We ran DFT (r2SCAN) on MnPd<sub>12</sub>Au<sub>3</sub> (P4/mmm, no. 123) and found that its local magnetic moment on Mn is 4.19 μ_B. We ran r2SCAN+U+rVV10 on CsCuInCl<sub>6</sub> (C2, no. 5) and found that its local magnetic moment on Cu is 0.61 μ_B. We ran r2SCAN+rVV10 on RbCeCuCl<sub>6</sub> (P-1, no. 2) and found that its local magnetic moment on Ce is 0.70 μ_B and its local magnetic moment on Cu is -0.46 μ_B. We ran DFT (r2SCAN) on FeCo<sub>3</sub> (I4/mmm, no. 139) and found that its local magnetic moment on Fe is 2.90 μ_B. We ran DFT (r2SCAN) on CaCr<sub>2</sub>Al<sub>20</sub> (Fd-3m, no. 227) and found that its local magnetic moment on Cr is 1.71 μ_B. When Ca<sub>4</sub>Th<sub>3</sub>UN<sub>8</sub> (R-3m, no. 166) is calculated with DFT (r2SCAN), the local magnetic moment on U is 1.23 μ_B. We ran DFT (r2SCAN) on Na3Cr3USe8 (R-3m) and found that its local magnetic moment on Cr is 3.03 μ_B and its local magnetic moment on U is 1.90 μ_B. We ran DFT (r2SCAN) on Mn<sub>4</sub>FeNi<sub>15</sub> (P4/mmm, no. 123) and found that its local magnetic moment on Fe is 3.16 μ_B.